First-principles data

PBEsol predicts that neutral Va_{Cd} in CdZn2Se2Te (P3m1) (24-atom cell, from the pure elements) has a defect formation energy of 2.6 eV.
HSE06 gives a neutral F interstitial in Al5NAs4 (Cm) (30-atom cell, from the pure elements) (remark: doubtful: it includes the strain energy of another functional's geometry) a defect formation energy of -3.5 eV.
MACE-MPA-0 (machine-learned potential) gives neutral Va_{Zn} in CuZn2Al (I4/mmm) (36-atom cell, from the pure elements) a defect formation energy of 0.3 eV.
PET-MAD-S 1.6 (machine-learned potential) gives neutral Va_{Ga} in In3GaAs3Sb (R3m) (32-atom cell, from the pure elements) a defect formation energy of 2.9 eV.
PET-OMat-S (machine-learned potential) gives neutral Va_{Cr} in Cr4GeSe8 (F-43m) (26-atom cell, from the pure elements) a defect formation energy of 2.2 eV.
PBEsol predicts that neutral Ni_{i} in TlNiGaF6 (P312) (27-atom cell, from the pure elements) has a defect formation energy of 3.1 eV.
PBEsol predicts that neutral Va_{Pd} in RbKPdBr4 (Pmmm) (28-atom cell, from the pure elements) has a defect formation energy of 2.7 eV.
PBEsol gives neutral Va_{Al} (next to 9 Al and 3 Zn) in Zn2Ga3Al6 (R-3m) (44-atom cell, from the pure elements) a defect formation energy of 0.8 eV.